First-principles data

| Compound | Symmetry | System | Theory | Remark | Specific surface energy [J/m²] | experimental value |
|---|---|---|---|---|---|---|
| Ti3Nb3GeSi2 | No. 189 | (10-10) surface plane, slab thickness = 11.8 Å | DFT-PBEsol | - | 2.74 | - |
| Pd3AuBi2Sb6 | No. 148 | (0001) surface plane, slab thickness = 7.4 Å | DFT-PBEsol | - | 0.83 | - |
| IrInO4 | No. 14 | (001) surface plane, slab thickness = 7.8 Å | DFT-PBEsol | - | 1.47 | - |
| Al5PAsSb3 | R3m | (11-20) surface, 4.2 Å film | hybrid DFT (HSE06) | - | 0.51 | - |
| Sr2HfSnO6 | No. 87 | (100) surface plane, slab thickness = 11.4 Å | SevenNet-0 (machine-learned potential) | - | 1.08 | - |
| CaMg2Cu4 | I4/mcm | (101) surface, 11.1 Å film | HISS | doubtful: it includes the strain energy of another functional's geometry | 1.00 | - |
| In4AlP5 | No. 119 | (100) surface plane, slab thickness = 6.1 Å | DFT-PBEsol | - | 0.79 | - |
| PtAu3 | P-6m2 | (11-20) surface, 7.0 Å film | PET-MAD-S 1.6 (machine-learned potential) | - | 1.26 | - |
| La2RuSi | No. 160 | (11-20) surface plane, slab thickness = 4.2 Å | hybrid DFT (HSE06) | doubtful: it includes the strain energy of another functional's geometry | 0.95 | - |
| MgHN | No. 40 | (110) surface plane, slab thickness = 5.3 Å | rev-vdW-DF2 | doubtful: it includes the strain energy of another functional's geometry | 1.22 | - |
| WNi3Zn2 | No. 123 | (110) surface plane, slab thickness = 11.3 Å | MACE-MPA-0 (machine-learned potential) | - | 1.95 | - |
| NaCrF6 | No. 225 | (001) surface plane, slab thickness = 4.1 Å | DFT (LDA) | doubtful: it includes the strain energy of another functional's geometry | 0.14 | - |
| V3Ru2Fe2 | R-3m | (0001) surface, 17.7 Å film | DFT-PBEsol | - | 3.07 | - |
| Ru4RhAl5 | No. 123 | (101) surface plane, slab thickness = 8.7 Å | mBEEF | doubtful: it includes the strain energy of another functional's geometry | 2.76 | - |
| Sr5SnSe6 | C2/m | (010) surface, 19.6 Å film | hybrid DFT (HSE06) | doubtful: it includes the strain energy of another functional's geometry | 0.69 | - |
| Co4PdAl5 | No. 123 | (110) surface plane, slab thickness = 7.9 Å | DFT-PBEsol | - | 2.29 | - |
| PuIn | No. 123 | (110) surface plane, slab thickness = 11.0 Å | DFT-PBEsol | - | 1.10 | - |
| WIr2In | No. 123 | (110) surface plane, slab thickness = 8.1 Å | r²SCAN+SOC | - | 2.29 | - |
| rock-salt InAs | Fm-3m | (110) surface, 4.0 Å film | DFT-PBEsol | - | 0.53 | InAs (F-43m): surface energy 0.43 J/m² (single crystal, (110) face, indentation) |
| Ti2BN | No. 63 | (001) surface plane, slab thickness = 6.0 Å | DFT-PBEsol | - | 3.16 | - |
| Hf2TiRh3 | No. 123 | (110) surface plane, slab thickness = 8.7 Å | r²SCAN+SOC | doubtful: it includes the strain energy of another functional's geometry | 1.74 | - |
| In3P2As | No. 31 | (100) surface plane, slab thickness = 4.2 Å | r²SCAN+D4+SOC | doubtful: it includes the strain energy of another functional's geometry | 0.62 | - |
| CmO2 | No. 225 | (311) surface plane, slab thickness = 9.7 Å | hybrid DFT (HSE06) | doubtful: it includes the strain energy of another functional's geometry | 1.23 | - |
| IrSiTe | No. 14 | (100) surface plane, slab thickness = 17.3 Å | DFT (r2SCAN) | - | 0.82 | - |
| Sc4GaN5 | No. 71 | (010) surface plane, slab thickness = 8.9 Å | hybrid DFT (HSE06) | doubtful: it includes the strain energy of another functional's geometry | 1.16 | - |
| Ba2SeTe | No. 166 | (11-20) surface plane, slab thickness = 4.8 Å | hybrid DFT (HSE06) | - | 0.45 | - |
| SrBiF5 | No. 15 | (110) surface plane, slab thickness = 8.4 Å | vdW-DF3-opt2 | doubtful: it includes the strain energy of another functional's geometry | 0.50 | - |
| Ti2IrSi2 | No. 12 | (010) surface plane, slab thickness = 7.7 Å | hybrid DFT (HSE06) | doubtful: it includes the strain energy of another functional's geometry | 2.49 | - |
| MgZr2Au3 | No. 123 | (101) surface plane, slab thickness = 11.9 Å | r²SCAN+D3(BJ) | doubtful: it includes the strain energy of another functional's geometry | 1.93 | - |
| CaY2Pd | No. 123 | (110) surface plane, slab thickness = 10.0 Å | DFT-PBEsol | - | 0.82 | - |
| HfTaNiSi2 | No. 12 | (010) surface plane, slab thickness = 5.7 Å | DFT (r2SCAN) | - | 2.57 | - |
| TiPo | P63/mmc | (10-10) surface, 9.7 Å film | DFT-PBEsol | - | 0.67 | - |